First-principles data

MgHg2SeTe2 in P3m1
functional: DFT (PBE)
volume: 33.8 Å³ per atom